crystal; space group; system; functional; remark; result; experiment
rock salt TiC; -; (111) surface, a half-occupied layer of C termination above Ti; DFT-r2SCAN; -; electron work function 5.8 eV; work function 4.7 eV ((111) face)
Ga7AlO12; P-1; oxygen vacancy, Wyckoff position 2i (0.45, 0.22, 0.44); r2SCAN with HSE06 band edges; further charges may be stable; "zero-phonon line energy E_ZPL for capture of a hole by the defect with charge 0 2.62 eV; Franck–Condon relaxation energy on hole trapping by the 0 charge state 1.30 eV; average phonon energy for hole capture in charge state 0 47 meV; S (Huang–Rhys, lower bound) for h⁺ capture at q = 0 27.4; classical activation energy for non-radiative capture of a hole by the defect with charge 0 0.34 eV; PL peak position for radiative hole capture by the 0 charge state 1.32 eV"; -